vacancy-ordered double perovskite Rb2SnCl6 [Fm-3m] by PBE (remark: doubtful: it includes the strain energy of another functional's geometry) → formation enthalpy -1.52 eV per atom; vs experiment: formation enthalpy = -1529 kJ/mol, or -1.761 eV/atom (single crystal, 298 K)